Crystal; Symmetry; Case; observed; Theory; Calculated widest band gap in the vicinity of the Fermi level [eV]; Calculated energy gap between occupied and unoccupied states [eV]
monoclinic W3MoS4Se4; No. 8; Cl_Se defect (site 4 of 4), 12.5% Cl; -; PBE+D3(BJ); 0.437; 0.000
gamma-indium(II) selenide; No. 160; neutral v_Se defect (site 1 of 2), under -0.5% of biaxial strain in the (0001) plane, 28-atom cell; undoped InSe (γ, R3m): band gap = 1.25 eV (single crystal, 298 K, PL peak energy, exfoliated multilayer flake about 20 nm thick, photoluminescence); r2SCAN+D3(BJ); 0.854; 0.854